compound	space group	system	method	result
CO₂	C2/c	-	LDA	calculated smallest direct gap 6.766 eV
rhombohedral Bi₂Se₃	-	-	GFN1-xTB (tight binding)	lowest zone-center optical phonon frequency (negative if imaginary) 46.33 cm^-1
Lu₅C	R3̄m	-	PBEsol	heat of formation -0.16 eV/atom
InAg₆Al	P6̄m2	-	HSE06	calculated band gap Eg 0.00 eV
Ta3MoW4	Cmmm	-	PET-MAD-S 1.6 (machine-learned potential)	lowest zone-center optical phonon frequency (negative if imaginary) 118.6 cm^-1
Ga2AlN2P	P3m1	-	PET-OMAD-S (machine-learned potential)	B0 133 GPa
TaPdZn₂	P4/mmm	-	r2SCAN+SOC	calculated band gap Eg 0.00 eV
PtZn2Cu	Cmmm	-	PBEsol	calculated band gap Eg 0.00 eV
CaGeSe₂	Pm	-	optB86b-vdW	heat of formation -1.20 eV/atom
LiCuAl₂Se₄	I4̄	-	PBEsol	second-order elastic constant C13 46.41 GPa; second-order elastic constant C33 75.37 GPa; second-order elastic constant C44 30.89 GPa; polycrystalline Poisson's ratio ν (Hill average) 0.318; aggregate compressional wave velocity VP 4.525 km/s; transverse sound velocity vt of the polycrystalline aggregate 2.336 km/s
Cs3OI	Pm-3m	-	TM	average volume per atom 39.5 Å3/atom
NiGeO₃	R3c	on the lattice of NiSnO3	HSE06	calculated band gap Eg 1.80 eV
LiZrRhPb	F4̄3m	-	MS2	calculated smallest direct gap 1.895 eV
ZnAlAsSe	R3m	-1% biaxial strain in the (0001) plane	PET-OMAD-S (machine-learned potential)	strain energy per atom 2.004 meV atom⁻¹; mean in-plane stress σ∥ (positive = tensile) -1.431 GPa
Cs2LiIrCl6	P-3m1	-	HSE06	calculated smallest direct gap 3.642 eV
MoP₂	C2/m	-1.5% biaxial strain in the (001) plane	WC	N(E) within ~0.2 eV of EF 0.209 states/eV per atom; strain energy per atom 7.467 meV atom⁻¹; mean in-plane stress σ∥ (positive = tensile) -5.811 GPa